Computed values

[DFT (r2SCAN)] CoNiTa4 (space group I422), uniaxial [001] strain of +0.5%: mean density of states in a window of roughly ±0.2 eV centred on EF = 0.888 states/eV per atom
[hybrid DFT (HSE06)] Mn2IrSn (space group F-43m) (remark: not the ground state): C44 = 99.46 GPa, maximum spin magnetic moment on a single atom = 4.390 μ_B, νH = 0.371
[SevenNet-0 (machine-learned potential)] Na2SiSeO6 (space group R3): Voigt–Reuss–Hill shear modulus = 48.03 GPa, Young's modulus E in the Hill approximation = 122.5 GPa, C11 = 239.0 GPa, C12 = 85.74 GPa, C13 = 21.06 GPa, C33 = 139.0 GPa
[SCAN+rVV10] Ni6TaZn (space group P-6m2): mean density of states in a window of roughly ±0.2 eV centred on EF = 0.667 states/eV per atom